First-principles data

CrAu8Ag2 [P-1], (010) surface, 9.8 Å film by HSE06 hybrid DFT (remark: not the ground state) → E_vac − E_F 4.78 eV
HgMgSeTe3Zn2 [Pm] by GAM → formation energy -0.34 eV atom⁻¹